Calculated properties

| compound | symmetry | case | theory | remark | result | observed |
|---|---|---|---|---|---|---|
| Ga4AlP2As3 | R3m | - | DFT (r2SCAN) | - | average electron effective mass 0.12 mₑ | - |
| ZnCu | P-6m2 | - | DFT (r2SCAN) | - | crystal density 8.574 g/cm³; average nearest-neighbor distance 2.581 Å; a 2.627 Å; unit cell dimension c 4.177 Å; mean Zn-site bond distance (CN = 12) 2.604 Å | ZnCu (zhanghengite, Pm-3m): density = 8.32 g/cm³ (calculated from X-ray cell) |
| Cd4Zn2S3Se3 | P3m1 | - | DFT (r2SCAN) | - | average volume per atom 25.0 Å^3/atom | - |
| GaSBr | Pmn21 | - | optB88-vdW | - | average electron effective mass 0.31 mₑ | - |
| Pb2Zn4S5Se | R3m | - | PET-MAD-S 1.6 (machine-learned potential) | - | formation energy from the elements -0.77 eV/atom | - |
| Cs5AuO2Te | P4/mmm | - | DFT (PBEsol) | - | elastic constant C33 46.53 GPa; elastic constant C44 5.41 GPa; ν_H 0.322; longitudinal sound velocity v_l (polycrystalline) 2.513 km/s; transverse acoustic velocity v_T in polycrystalline form 1.288 km/s; θ_D from the mean sound velocity 128.1 K | - |
| LiIn2SbTe2 | I-4m2 | -1.5% biaxial strain in the (110) plane | RS-DDH | - | calculated electronic band gap 1.04 eV | - |
| Pd8NiPt | Cmmm | - | hybrid DFT (HSE06) | - | calculated electronic band gap 0.00 eV | - |
| Fe2Pd | Cmmm | - | DFT-LDA | - | mean density of states in a window of roughly ±0.2 eV centred on E_F 1.563 states/eV per atom; spin polarization near the Fermi level 16.99 %; largest local spin magnetic moment μ_spin 2.404 Bohr magnetons | - |
| In4AlSb5 | I-4 | - | hybrid DFT (HSE06) | - | calculated electronic band gap 0.65 eV | - |
| ZrMoSi6 | P4/mmm | at the lattice parameters of ZrMoAl6 | hybrid DFT (HSE06) | - | mean density of states in a window of roughly ±0.2 eV centred on E_F 0.544 states/eV per atom; spin polarization near the Fermi level 8.32 %; largest local spin magnetic moment μ_spin 0.778 Bohr magnetons | - |
| FeZn5 | R32 | - | SevenNet-l3i5 (machine-learned potential) | not the ground state | average volume per atom 14.0 Å^3/atom | - |
| AlNbO4 | F-43m | - | DFT (r2SCAN) | - | average electron effective mass 2.39 mₑ | - |
| MgCuPd2 | P4/mmm | at the lattice parameters of MgPtPd2 | rVV10 | - | calculated electronic band gap 0.00 eV | - |
| Mg2SnGeP4 | I-4 | - | DFT (r2SCAN) | - | bulk elastic modulus 68 GPa | - |
| LiCuS | P63/mmc | - | PET-OMat-S (machine-learned potential) | without LO-TO splitting | top zone-centre optical mode 356 1/cm | - |